Calculated properties

MnFePtPd (space group Imm2, #44) by r2SCAN meta-GGA -> bulk modulus 166 GPa
CsTiS$_{2}$ (space group R3m, #160) by PBEsol+SOC -> largest spin moment on one atom 0.734 μB, largest orbital moment on one atom, in size 0.009 μB